Mg<sub>3</sub>PdGa<sub>3</sub> (C2/m) was studied in DFT (r2SCAN), where its absorption of a small sphere in water (400 to 700 nm) equals 11 μm²/μm³ and its absorption of a small sphere in water (700 to 1350 nm) equals 3.0 μm²/μm³.
Li<sub>5</sub>TaO<sub>5</sub> (C2/c) was studied in DFT (r2SCAN), where its hole mass (at 5° from the normal to the bc plane) equals 1.5 m_e and its hole mass (at 5° from c) equals 6.6 m_e.
Within r2SCAN+U+rVV10, KNaMoBr<sub>6</sub> (P-31c) is found to have an energy above hull of 76 meV/atom and a density of 3.59 g/cm³.
La<sub>2</sub>AgZn<sub>4</sub>Ge<sub>3</sub> (P-4m2) was studied in DFT (r2SCAN), where its interband ε2 (3 eV) equals 20 and its interband ε2 (5 eV) equals 7.3.
Within hybrid DFT (HSE06), MgCdSnF<sub>6</sub> (P312) is found to have a calculated band gap of 4.42 eV.
Within DFT (r2SCAN), FeRuAl<sub>2</sub> (P4/mmm) is found to have a magnetic moment of 0.00 μB/atom.
Within r2SCAN+rVV10, ZrTe4 (P4/mcc) is found to have an interband ε2 (3 eV) of 14 and an interband ε2 (5 eV) of 7.4.
Within DFT (r2SCAN), HfGa2Al8 (Immm) is found to have a unscreened plasma energy of free electrons of 5.58 eV, a lowest plasmon of 15.32 eV, a plasmonic quality −ε1/ε2 at 633 nm of 0.32, a sunlight absorbed by an opaque piece of 28 %, a daylight through a 10 nm film of 12 % and a width of hyperbolic range of 0.00 eV.